PBEsol run on monoclinic CrPt5 (No. 6), under uniaxial strain of +2.4% in the [010] direction finished: longest Pt bond length in the first coordination shell = 2.875 Å, average transverse strain = -0.632 %